Ba2OTe (space group No. 129) / r²SCAN+SOC / S (undoped, τ ∝ 1/DOS, 900 K) -1072 μV K⁻¹
In5AgSe4S4 (space group No. 111) / HSE06+SOC / thermoelectric power of the undoped crystal at 600 K -674 μV K⁻¹
Ir3La8Te4Se (space group No. 166), Ir-193 Moessbauer spectrometry / r²SCAN+rVV10 / Ir quadrupole splitting -1.39 mm/s / electric field gradient (EFG) V_zz at iridium nuclei -8.74 ×10²¹ V/m² / EFG asymmetry parameter η at the Ir site 0.43
TaLaSr2O6 (space group No. 14), p-type carriers / HSE06+SOC (remark: The holes are so heavy that they may hop rather than move in bands, which the calculation assumes) / peak relaxation-time-normalized power factor at 300 K 15 ×10¹⁰ W/(m K² s) / peak relaxation-time-normalized power factor at 600 K 18 ×10¹⁰ W/(m K² s) / peak relaxation-time-normalized power factor at 900 K 20 ×10¹⁰ W/(m K² s)
Tl3Y3USe8 (space group R-3m) / r²SCAN+rVV10 / mean atomic volume 30.4 Å³/atom
diamond (C), bismuth substitutional, in the growth environment that most promotes this defect / r²SCAN with HSE06 band edges / formation energy in the +1 charge state with the Fermi level at the valence band maximum 16.22 eV / formation energy in the 0 charge state with the Fermi level at the valence band maximum 20.67 eV / formation energy in the -1 charge state with the Fermi level at the valence band maximum 25.89 eV
BiAuPd2 (space group No. 123), Au-197 Moessbauer spectrometry / r2SCAN / Au quadrupole splitting 0.89 mm/s / electric field gradient (EFG) V_zz at gold nuclei 8.39 ×10²¹ V/m² / EFG asymmetry parameter η at the Au site 0.00
FeMoNb2 (space group No. 123) / r²SCAN+SOC / Mo orbital moment for magnetization along the c axis 0.007 μ_B / orbital moment μ_L of Nb for spins parallel to the a axis -0.016 μ_B / orbital moment μ_L of Mo for spins parallel to the a axis 0.005 μ_B
BaZr4(PO4)6 (space group R-3), electrons / r²SCAN+SOC (remark: The electrons are so heavy that they may hop rather than move in bands, which the calculation assumes) / Seebeck coefficient S at T = 600 K and doping concentration 1e+21 cm⁻³ -182 μV K⁻¹
K2EuCuCl6 (space group P-1) / r²SCAN+U+rVV10 / DOS(E_F) 0.41 per eV per atom
RaGdAuSe3 (space group Cmcm), 197Au Mössbauer spectrum / r²SCAN+rVV10 / Au quadrupole splitting -0.97 mm/s / electric field gradient (EFG) V_zz at gold nuclei -8.45 ×10²¹ V/m² / EFG asymmetry parameter η at the Au site 0.71
Sn3TeSe8 (space group No. 166), missing tellurium atom / HSE06 (remark: further charges may be stable) / (+2/0) thermodynamic transition level above the valence band edge 0.25 eV / (+2/0) thermodynamic transition level below the conduction band edge 0.06 eV
SnAuSe2 (space group No. 166), Au-197 Moessbauer spectrometry / r²SCAN+rVV10 / Au quadrupole splitting -4.22 mm/s / electric field gradient (EFG) V_zz at gold nuclei -39.8 ×10²¹ V/m² / EFG asymmetry parameter η at the Au site 0.00
TiCe4O4Se4 (space group No. 12) / r2SCAN / Bader partial charge averaged over Ce sites 2.03 e / Bader partial charge averaged over Ti sites 1.89 e / Bader partial charge averaged over O sites -1.31 e / Bader partial charge averaged over Se sites -1.20 e
Sr2Pd6AuSb (space group C2/m), 197Au Mössbauer spectrum / r2SCAN / Au quadrupole splitting -4.01 mm/s / electric field gradient (EFG) V_zz at gold nuclei -37.5 ×10²¹ V/m² / EFG asymmetry parameter η at the Au site 0.23
Sn3Pd4MgSr2 (space group No. 115) / r2SCAN / bulk-to-shear modulus ratio 6.76 / shear wave velocity 1.27 km s⁻¹ / Debye velocity 1.44 km s⁻¹ / Θ_D 151 K